r2SCAN run on H at the Σ13 (431) symmetric tilt grain boundary about [-111] in bcc Mo, one impurity atom per 1.01 nm² (remark: only its sign was checked against measurements) finished: ΔW_sep per solute atom (Rice-Wang), as-cleaved solute site, negative for embrittlement = -0.65 eV, change in work of separation per area, solute retained at the site exposed by cleavage = -0.10 J/m2
PBEsol run on W at the Σ11 (113)[1-10] symmetric tilt grain boundary in fcc Cu, one solute atom per 0.85 nm² (remark: only its sign in r2SCAN was checked against measurements) finished: ΔW_sep per solute atom (Rice-Wang), as-cleaved solute site, negative for embrittlement = 1.54 eV